trigonal InGaSe₂ [P3̄m1] by LDA -> cell volume per atom 26 Å3/atom
rhombohedral NaSmS₂ [R3̄m] by PBE -> density of electronic states g(E) within roughly 0.2 eV on either side of the Fermi level 1.692 states/eV per atom, mean Fermi velocity ⟨v_F⟩ 0.622 10⁵ m/s, DOS spin polarization near E_F 100 %, highest spin moment of any atom 5.245 μB
BaSrMn2O6 [P-6m2], -1.2% uniaxial strain along [1-100] by PBE (remark: not the ground state) -> magnetization M 0.6 μB per atom
rhombohedral Ge₃Si₁₁ [R3m], +0.5% [0001] uniaxial strain by GFN1-xTB (tight binding) -> cell volume per atom 22 Å3/atom
Mo2Se3Te [P3m1], +2.4% biaxial strain in the (0001) plane, other dimensions held by PBE -> directionally averaged hole effective mass (harmonic mean) 1.014 m0
monoclinic GaAlB₂N₄ [Cm] by TPSS -> electron band mass 0.61 m0
tetragonal Ti₃VO₈ [P4̄m2], +3% [001] uniaxial strain by PBE -> magnetization M 0.1 μB per atom
Co2Cu [P4/mmm] by MACE-MPA-0 (machine-learned potential) -> E_f 0.8 eV atom⁻¹
Cd2SeTe [P-4m2] by LDA (remark: doubtful: it includes the strain energy of another functional's geometry) -> E − E(P3m1) -7.07 meV/atom
trigonal ScBN₂ [P3m1], cell parameters taken from AlBN₂ by HSE06 -> calculated minimum direct band gap 2.789 eV
Ca2TiZrO6 [P4/mmm] by SevenNet-0 (machine-learned potential) (remark: without LO-TO splitting) -> highest optical phonon frequency at Γ 849 cm-1
orthorhombic W₃Mo₅ [Cmm2], +3.6% [100] uniaxial strain by PBEsol -> cell volume per atom 16 Å3/atom